According to r2SCAN, SrCu3As2 (C2/m) has a plasma energy in r2SCAN of 3.23 eV, a resistivity at 300 K of a square wire 8 nm wide in r2SCAN of 37.4 μΩ cm, a phonon-limited resistivity at 77 K by Ziman's formula in r2SCAN of 9.28 μΩ cm, a Drude lifetime of the electrons at 300 K in r2SCAN of 10.2 fs, a rise of the phonon-limited resistivity with temperature at 300 K in r2SCAN of 0.347 % per K and a ratio of the highest to the lowest resistivity by direction in r2SCAN of 4.00.